At the r2SCAN level, the nitrogen–rhenium complex (N_{Se}–Re_{W}) in 2H-WSe2 in #194 (2H polytype, at the measured lattice, charge 0, Cs symmetry) shows an average distance between the defect N atom and 2 neighboring W atoms of 2.012 Å and a net spin magnetic moment of 0 Bohr magnetons.